4H-SiC, defect pair of a silicon monovacancy and a nitrogen substitutional on carbon, 4H polytype, C(h) and Si(k) sites, q = -2, S = 1/2, ~C1
functional: PBEsol on HSE06 geometries
combined contribution of all carbon atoms to the net spin magnetisation: 0.91 electrons
combined contribution of all nitrogen atoms to the net spin magnetisation: 0.01 electrons
combined contribution of all silicon atoms to the net spin magnetisation: 0.09 electrons

isolated neutral In–Re atom pair, most stable electronic state found within the spin-unrestricted approach
functional: scalar-relativistic r2SCAN
⟨S**2⟩ at r = 0.9 Å: 2.01
⟨S**2⟩ at r = 1 Å: 2.01
⟨S**2⟩ at r = 1.1 Å: 2.01
⟨S**2⟩ at r = 1.2 Å: 2.01
⟨S**2⟩ at r = 1.3 Å: 0.00
⟨S**2⟩ at r = 1.4 Å: 2.07

diamond cubic Si (Fd-3m), Bi on Si's site next to interstitial H, charge 0, atom: Bi with 4 Si at 2.64 to 2.90 Å, part of the defect
functional: HSE06 ΔSCF on r2SCAN geometries
remark: such values missed their lab check, which had only other elements; one k-point can split like atoms by about 0.3 eV; the frozen core may make Bi's shifts too large
Bi 4f core-level shift with respect to Bi_Si in the +1 charge state: -0.80 eV

reactant complex of the gas-phase reaction Mo(MeCp)(CO)2(NO) + Si(OH)4 → Mo(OSi(OH)3)(CO)2(NO) + MeCpH, singlet; second reactant: a molecular model of a silanol, in a model with no Si-H; surface modeled: silica; MeCpH: 1-methylcyclopentadiene
functional: ωB97X-D3(BJ)
Mo–C distance (bond broken in the reaction): 2.32 angstrom
MBO of the Mo–C bond that breaks in the reaction: 1.81
H–O distance (bond broken in the reaction): 0.96 angstrom
MBO of the H–O bond that breaks in the reaction: 0.93
Mo–O distance (bond formed in the reaction): 4.30 angstrom
MBO of the Mo–O bond that forms in the reaction: 0.00

ionizing electron–NbF5(C2H4) collision producing NbF5 + C2H4⁺ + 2e in the gas phase
functional: PBE0-D3(BJ)//ωB97X-D3(BJ)
remark: not checked against measurements
reaction threshold energy from thermochemistry at 0 K: 10.54 eV

A15 Mo3Al (Pm-3n)
functional: HSE06
remark: not checked against measurements
ρ₀λ figure of merit in the constant-mean-free-path approximation: 14.2 ×10⁻¹⁶ Ω m²

gaseous TiCp(OMe)3, name: (cyclopentadienyl)trimethoxotitanium
functional: ωB97X-D3(BJ)
shortest Ti–C bond length (central atom to ligand): 2.361 angstrom
largest Ti–C separation between centre and ligand: 2.388 angstrom
shortest Ti–O bond length (central atom to ligand): 1.797 angstrom
largest Ti–O separation between centre and ligand: 1.817 angstrom
minimum Cp–Ti–O angle: 114 °
largest Cg–Ti–O angle (Cg = Cp ring centroid): 115 °

InGaZnO4 (P2/m), defect pair of the oxygen self-interstitial and a silicon substitutional on gallium, Ga and Zn ordered in rows, charge -1, on the O site with 2 Ga at 1.89 to 1.90 Å and 2 Zn at 1.99 to 2.34 Å, atom: Si with 5 O at 1.66 to 1.87 Å, part of the defect
functional: r2SCAN
Si Bader charge q (ground state): 3.22 e

(CH3)3CNH* → (CH3)3CN* + H* on the Al-terminated Al3Ta(110) surface
functional: RPBE//rev-vdW-DF2
intrinsic activation energy of the surface step, from the adsorbed reactant: 1.30 eV

the gas-phase dissociation Se(OH)(OiPr)⁻ → Se(OiPr) + OH⁻
functional: ωB97M-V//ωB97X-D3(BJ)
remark: not checked against measurements
D(0 K): 1.85 eV

OH-terminated amorphous HfO2 (6.7 OH nm⁻²), C atom (bonded to 3 H and Ga; one of 3 alike) of intact adsorbed GaMe3, adsorbate coverage of 0.84 per nm²
functional: r2SCAN+rVV10
remark: one small patch, and a learned potential made the glass
d_C-H: 1.09 angstrom
d_C-Ga: 1.98 angstrom
z coordinate relative to the highest non-hydrogen atom of the slab without adsorbate: -0.1 angstrom

amorphous ternary oxide containing indium and zinc in a mole ratio of 1 to 1, O atom (neighbours Zn at 2.06 Å (which has 4 O), Zn at 2.07 Å (5 O), In at 2.07 Å (5 O), In at 2.19 Å (5 O); 2.52 Å from the defect) at an O vacancy (charge +2; the missing O was bonded to 3 In and 1 Zn; nearest metals Zn at 2.1 Å, In at 2.4 Å, In at 2.6 Å, In at 2.7 Å and Zn at 2.8 Å)
functional: r2SCAN
remark: not checked against measurements; a learned potential made the glass; without the cell's charged background, about 0.2 eV higher per unit of positive charge; with the core hole its sign may differ
O 1s XPS binding energy shift (initial-state approximation) referenced to the mean of all O sites in the defect-free film: 0.28 eV
initial-state O 1s core-level binding energy shift relative to the same atom in the defect-free structure: 0.50 eV

ionizing collision of an electron with a free TaF5(CO) molecule producing TaF4(CO) + F⁺ + 2e
functional: ωB97M-V//ωB97X-D3(BJ)
remark: not checked against measurements
reaction threshold energy from thermochemistry at 0 K: 23.41 eV

N at the Σ9 (114)[1-10] symmetric tilt grain boundary in bcc Mo, 1.19 solute atoms per nm²
functional: r2SCAN
remark: this method missed its lab check
min. E_seg, E(most stable segregation site) − E(most stable site in bulk Mo): -2.25 eV

gas-phase dissociative ionization e⁻ + InMeBr → InMe + Br⁺ + 2 e⁻
functional: r2SCAN-D4//ωB97X-D3(BJ)
remark: not checked against measurements
reaction threshold energy from thermochemistry at 0 K: 14.33 eV

Ir (Fm-3m), in uniaxial strain normal to (100), lateral lattice held
functional: r2SCAN
min. phonon freq. (6% tensile strain, small-supercell q-points, excl. Γ acoustic modes, imaginary if < 0): 2.31 THz
min. phonon freq. (9% tensile strain, small-supercell q-points, excl. Γ acoustic modes, imaginary if < 0): 1.79 THz

amorphous SiO2 surface with an OH density of 4.1 nm⁻², reaction HexSH → C6H13S* + H* (by S-H scission, opening one of the surface's Si-O bonds; HexSH = hexanethiol), 1.45 nm² surface unit cell
functional: HSE06-D3(BJ)//r2SCAN+rVV10
remark: r2SCAN+rVV10 missed its lab check on barriers; a lower path may exist; one patch of a glass that a learned potential made; the saddle covers only part of the step; the slab has a lower form
energy barrier with respect to the adsorbed state: 1.73 eV
transition-state energy referenced to the reactants at infinite separation: 0.57 eV

diamond-cubic Ge (Fd-3m), vacancy of Ge, in its lowest form at each charge
functional: HSE06
remark: the spin is unsure
V_rel (q = 0): -21.2 Å³
minimum dE_f/dε over defect orientations for biaxial tensile strain in the (001) plane, charge state 0: 40 meV/%
upper bound over defect orientations of the formation energy change per unit tensile biaxial strain in the (001) plane, defect charge 0: 294 meV/%
lowest slope of formation energy vs. tensile strain among defect orientations, uniaxial stress along [110], charge 0: 20 meV/%
strain derivative of the defect formation energy for uniaxial stress along [110] (tensile strain positive), charge state 0, maximum over defect orientations: 144 meV/%

GaAs, ruthenium substitutional on gallium, total spin moment of 0 μB in the +1 charge state and 1 μB in the 0 charge state
functional: HSE06
ΔQ (+1/0): 2.64 amu^½ Å
max. atomic displacement, +1/0: 0.13 angstrom

M-phase (P21/c) ZrO2 (100) film with 6 layers of metal ions and vacuum on both sides, adsorbate-free
functional: LDA on r2SCAN+rVV10 geometries
remark: not checked against measurements
surface formation energy (mean of both faces): 1.8 J/m^2
ΔE_tot w.r.t. the bulk P21/c phase: 523.7 meV per cation
absolute difference in E_vac between the top and bottom surfaces: 0.00 eV

MoCl5/MoSi2(110) (tetragonal phase, Mo/Si-terminated)
functional: rev-vdW-DF2
closest Mo(ads)–Si(surf) contact: 2.53 angstrom
shortest Mo_ads–Mo_surf distance: 3.12 angstrom
closest Cl(ads)–Si(surf) contact: 2.69 angstrom
closest Cl(ads)–Mo(surf) contact: 2.44 angstrom
d_max(Mo-Cl) within the adsorbate: 2.56 angstrom

beta-LiSn, structure optimized with r2SCAN
functional: HSE06 + Boltzmann transport with a constant relaxation time
remark: the same calculation in r2SCAN missed its lab check on Hall coefficients for a constant mean free path
295 K ordinary Hall coeff. (low field, B along a, − for electrons, + for holes): 8.75 ×10⁻¹⁰ m³/C
low-field ordinary Hall coefficient RH at 295 K for B ∥ c: 3.13 ×10⁻¹⁰ m³/C
ordinary RH at 295 K (low-field limit, directional average, negative if electron-like): 6.88 ×10⁻¹⁰ m³/C

polar orthorhombic (Pca21) HfO2 with Te on 12.5% of the cation sites, stress-free, one quasi-random Hf28Te4O64 cell
functional: PBEsol
remark: not checked against measurements
calculated energy gap (counting any defect levels): 3.3 eV

F⁻ coordination to aqueous [BF3(H2O)] forming [BF4]⁻ with loss of H2O
functional: ωB97M-V/C-PCM//B3LYP-D4 with no outer waters
remark: the same calculation in ωB97M-V/SMD missed its lab check
log10 of the stability constant at 25 °C: 26.2

SiH3CH3* → CH3* + SiH3* reaction on silicon-terminated IrSi(011) (axes b < a < c)
functional: RPBE//rev-vdW-DF2
remark: it probably has a faster way to split; further bonds break past the saddle
apparent activation energy relative to the gas-phase reactant: 1.89 eV

pristine Cu(111) compared to a-SiO2 with a surface OH density of 4.1 per nm², initial uptake of isopropoxodimethylaluminium after the inhibitor bis(dimethylamino)dimethylsilane (100 Pa; a layer with a one-molecule gap in each cell wherever it stays), under 10 Pa of precursor
functional: transition-state theory on optB88-vdW//r2SCAN+rVV10 (no better than guessing on published processes)
remark: r2SCAN+rVV10 missed its lab check on sticking probabilities; first steps on ideal surfaces, not a film's selectivity; one patch of a glass that a learned potential made; the limits are for a further step that takes 1 s or no time; the reference surface relaxed to a lower form; the slab has a lower form; this approach missed its lab check on selectivity; uptake on Cu(111) may be too high; uptake on SiO2 may be too high
lower bound on log10 of the ratio of uptake rates, Cu(111) to SiO2, at 350 °C: -1.1
upper limit of log10(R_Cu(111)/R_SiO2) for uptake at 350 °C: 0.0

Os (P6_3/mmc), freestanding [10-10]-oriented nanowire, 0.87 nm in diameter,, 20 atoms per unit cell
functional: PBEsol on rescaled r2SCAN geometries
remark: not checked against measurements
per-atom excess energy E_exc vs. bulk (0 K): 1.731 eV per atom
effective surface energy γ_eff at 0 K (excess energy per nominal area): 4.31 J/m^2

monoclinic (P21/c) Hf0.5Zr0.5O2 with Y on 12.5% of the cation sites and compensating vacancies on 3.12% of the O sites, stress-free, one quasi-random Hf14Zr14Y4O62 cell
functional: r2SCAN+rVV10
effective CN of O: 3.4
average bond length of O: 2.140 angstrom

InAs (F-43m) with Se replacing 3.12% of the As atoms (5.6×10²⁰ cm⁻³), ordered neutral dopants, r2SCAN+rVV10 lattice parameters of the pristine host, spin-orbit coupling neglected
functional: r2SCAN
remark: the same calculation in HSE06 missed its lab check
calculated band-gap change ΔEg for jellium electron doping of the pure host to the same carrier concentration: -0.008 eV

C (Fd-3m), O on C's site, charge +1, spin 1/2, about C3v symmetry, nucleus: C with 4 C at 1.53 to 1.54 Å, 3.71 Å from the atom with the most spin, mean of 3 alike
functional: HSE06
isotropic ¹³C hyperfine coupling constant: 10.9 MHz
¹³C anisotropic hyperfine parameter b (A∥ = a + 2b): 1.41 MHz
spin density integrated over the atom's Voronoi cell: 0.010 electrons
l = 0 projected spin population in the atom's PAW sphere: 0.002 electrons
p contribution to the site's PAW-sphere spin magnetisation: 0.005 electrons

a 5-layer stack of BN in Ab Bc Ca Bc Ab stacking, sites lettered from the bottom, anions in capitals
functional: HSE06 on r2SCAN+rVV10 geometries
remark: not checked against measurements
difference in mean electrostatic potential at the atomic sites (layer 2 minus layer 1, counted from the bottom): 133.7 mV
difference in mean electrostatic potential at the atomic sites (layer 3 minus layer 2, counted from the bottom): 114.8 mV
difference in mean electrostatic potential at the atomic sites (layer 4 minus layer 3, counted from the bottom): -114.8 mV
difference in mean electrostatic potential at the atomic sites (layer 5 minus layer 4, counted from the bottom): -133.7 mV

the gas-phase dissociative electron attachment e⁻ + PHBr → PBr⁻ + H
functional: B2GP-PLYP-D3(BJ)//ωB97X-D3(BJ)
remark: not checked against measurements
reaction threshold energy from thermochemistry at 0 K: 1.76 eV